First-principles data

With SevenNet-0 (machine-learned potential), we obtain for the neutral boron interstitial (B_i) in SrAu4Sb in F-43m (supercell size: 24 atoms, reference: pure elements) a formation energy of 0.96 eV.
Calculations on Sc2Pt2Ga in Immm with r2SCAN+SOC yield a density of states within about 0.2 eV of the Fermi level of 0.539 states/eV per atom.
Calculations on PuS in Fm-3m with MACE-MPA-0 (machine-learned potential) yield a longitudinal speed of sound in a polycrystal of 3.787 km/s, a transverse speed of sound in a polycrystal of 2.232 km/s and an elastic Debye temperature of 262.9 K.
With DFT-LDA, we obtain for VTe2 in P-6m2 a density of states within about 0.4 eV of the Fermi level of 0.671 states/eV per atom, a spin polarisation near the Fermi level of -18.31 % and a largest spin moment on one atom of 0.830 μB.
With DFT-LDA, we obtain for a two-dimensional crystal of TlCuSe in P4/nmm (thickness of 2 layers) an ionization energy of 3.36 eV.
Calculations on LiCu2TaSeS3 in Cm with WC yield a mean electron effective mass of 1.06 m_e.
With DFT (PBEsol), we obtain for platinum on the cobalt site (Pt_Co) in Ti2IrCo in R-3m (1 of 8 replaced) a density of states within about 0.4 eV of the Fermi level of 0.912 states/eV per atom, a spin polarisation near the Fermi level of -1.09 %, a net spin moment of the cell of 0.921 μB and a largest spin moment on one atom of 1.238 μB.
Calculations on lanthanum on the yttrium site (La_Y) in MgYSc4 in P4/mmm (1 of 4 replaced) with r2SCAN+SOC yield a density of states within about 0.4 eV of the Fermi level of 1.489 states/eV per atom.
Calculations on RbKNaCuF6 in F-43m with PBEsol+U yield a largest spin moment on one atom of 1.157 μB.
With PET-OMAD-S (machine-learned potential), we obtain for Ba3Sr3Sn2PbGe3 in C2 a transverse speed of sound in a polycrystal of 1.733 km/s and an elastic Debye temperature of 178.2 K.
With HISS+SOC, we obtain for the (010) surface of InAlPSb in Cc (film thickness 17.0 Å) an electron affinity of 3.86 eV.
Calculations on the (10-10) surface of ZrRuAl in P-62m (film thickness 8.4 Å) with hybrid DFT (HSE06) (remark: doubtful: it includes the strain energy of another functional's geometry) yield a surface energy of 1.79 J/m2.
Calculations on Zr2TaAu2 in I4/mmm with DFT (PBEsol) yield a computed band gap of 0.00 eV.
With r2SCAN+rVV10, we obtain for the (010) surface of MnPt3Cu in Cmcm (film thickness 9.2 Å) (remark: not the ground state) a net magnetic moment of 0.89 μB/atom.
Calculations on the (10-10) surface of Ca3PtAl3Sn2 in P-62m (film thickness 12.5 Å) with vdW-DF3-opt1 yield a work function of 3.45 eV.
Calculations on the (110) surface of MgPt5Zn4 in P4/mmm (film thickness 8.1 Å) with DFT (PBEsol) yield a work function of 4.64 eV.
Calculations on AgZn4 in I4/m with hybrid DFT (HSE06) yield a computed band gap of 0.00 eV.
Calculations on the (11-20) surface of CaCu2Si in R-3m (film thickness 6.1 Å) with DFT (r2SCAN) yield a work function of 4.13 eV.
With DFT (PBEsol), we obtain for the (101) surface of NiGe4 in P4/nbm (film thickness 5.7 Å) a work function of 4.51 eV.
Calculations on a neutral oxygen vacancy (Vac_O) in Ta2VO6 in P-31m (27 atoms/cell) with DFT (r2SCAN) yield a mean outward shift of the defect site's first shell of neighbours of 0.006 Å and a largest shift of a host atom of 0.093 Å.
Calculations on antimony on the tin site (Sb_Sn) (site 2 of 2) in CaPd12Sn3 in P4/mmm (1 of 6 replaced) with DFT (PBEsol) yield a substitution energy of 0.33 eV.
Calculations on a neutral C interstitial in Mg2Pt3Ga2 in R-3m (28-atom cell, from the pure elements) with DFT (r2SCAN) yield a formation energy of 3.61 eV.
With rev-vdW-DF2, we obtain for In6AlGaSe6S2 in P1 a hole mass (harmonic mean over directions) of 0.164 m_e and an energy of mixing from In3GaSe3S and In3AlSe3S in the Cm structure of -0.299 meV/atom.
With PET-MAD-S 1.6 (machine-learned potential), we obtain for a neutral Cu vacancy in CaMg6Cu6 in P6/mmm (39-atom cell, from the pure elements) a formation energy of 0.97 eV.
Calculations on Ta3NbMn2 in P4/mmm with DFT (r2SCAN) yield a density of states within about 0.2 eV of the Fermi level of 0.494 states/eV per atom.
Calculations on a neutral rhodium vacancy (V_Rh) (14-fold site) in Ti2NbRh3 in P4/mmm (24 atoms/cell) with rMS-RPBEl yield a density of states within about 0.4 eV of the Fermi level of 0.774 states/eV per atom.
With DFT (PBEsol), we obtain for a neutral barium vacancy (V_Ba) in Ba2Pt3PdGe4 in P-4m2 (30 atoms/cell) a density of states within about 0.4 eV of the Fermi level of 0.538 states/eV per atom.
Calculations on the (010) surface of YbPd2Si in Pnma (film thickness 3.4 Å) with PET-OMat-S (machine-learned potential) yield a surface energy of 1.66 J/m2.
With DFT (PBEsol), we obtain for S substituting for N (next to 1 Hf and 5 Ti) in HfTi5N4 in P-1 (1 in 12) a substitution energy of 2.39 eV.
With SG4, we obtain for Ag3In in Pmmn a density of states within about 0.4 eV of the Fermi level of 0.297 states/eV per atom.
With HISS, we obtain for a (110)-oriented film of Fr3Bi (~10 Å thick, outermost Fr replaced by Na) a work function of 2.98 eV.
Calculations on the (110) surface of CsCl-type ThSb (film thickness 13.5 Å) with DFT (PBEsol) yield a work function of 3.60 eV.